Bi<sub>3</sub>SbTe<sub>6</sub> (R-3m, #166), interstitial Cu, chemically ordered alloy by DFT-HSE06 => d<sub>NN</sub>(Cu–Te) at q = +1 2.60 Å